DFT results

Calculations on a neutral S vacancy in Tl3TaS3Se (R3m) (32-atom cell, from the pure elements) with PET-MAD-S 1.6 (machine-learned potential) yield a defect formation enthalpy ΔHf of 4.0 eV.
Calculations on a neutral Ge self-interstitial (Ge_i) in Sn4Ge3Si9 (#6) (32-atom supercell, elemental reference states) with MACE-MPA-0 (machine-learned potential) yield a defect formation enthalpy ΔHf of 2.1 eV.
Calculations on a neutral Ti-on-Ni antisite (Ti_Ni) in AlNiRuTi (#216) (32-atom supercell, elemental reference states) with PET-OMat-S (machine-learned potential) yield a defect formation enthalpy ΔHf of 0.8 eV.
Calculations on a neutral Ga-on-Al antisite (Ga_Al) (site 5 of 5) in Al5Ga2PAs6 (#8) (28-atom supercell, elemental reference states) with PBEsol+D3 (remark: doubtful: it includes the strain energy of another functional's geometry) yield a defect formation enthalpy ΔHf of 0.2 eV.
Calculations on a neutral P self-interstitial (P_i) in PdPt4CrP (#123) (28-atom supercell, elemental reference states) with PBEsol yield a defect formation enthalpy ΔHf of 2.0 eV.
With HSE06, we obtain for a neutral Mg vacancy in MgZrPdAg (F-43m) (32-atom cell, from the pure elements) (remark: doubtful: it includes the strain energy of another functional's geometry) a defect formation enthalpy ΔHf of 2.4 eV.
With SCAN+rVV10, we obtain for a neutral Co-on-Pt antisite (Co_Pt) in Al4Ni2PtCo (#139) (32-atom supercell, elemental reference states) (remark: doubtful: it includes the strain energy of another functional's geometry) a defect formation enthalpy ΔHf of 1.3 eV.
Calculations on a neutral Ba vacancy defect (Vac_Ba) in CuBa2Si2O7 (#15) (24-atom supercell, elemental reference states) with PBEsol yield a defect formation enthalpy ΔHf of 8.5 eV.
With r²SCAN, we obtain for a neutral O vacancy defect (Vac_O) (site 1 of 4) in TiW2HfO8 (#44) (36-atom supercell, elemental reference states) a defect formation enthalpy ΔHf of 5.9 eV.
Calculations on a neutral In vacancy (13-fold site) in Ag4CuIn (Cm) (36-atom cell, from the pure elements) with r²SCAN+D3(BJ) yield a defect formation enthalpy ΔHf of 1.1 eV.
Calculations on a neutral Sb-on-Br antisite (Sb_Br) in La5Sb3Br (#193) (36-atom supercell, elemental reference states) with optB88-vdW (remark: doubtful: it includes the strain energy of another functional's geometry) yield a defect formation enthalpy ΔHf of 2.1 eV.
With PBEsol, we obtain for a neutral N vacancy defect (Vac_N) in Zr4BN2 (#11) (28-atom supercell, elemental reference states) (remark: doubtful: it relaxed to a cell whose proportions differ from the given one's by over 8%) a defect formation enthalpy ΔHf of 4.3 eV.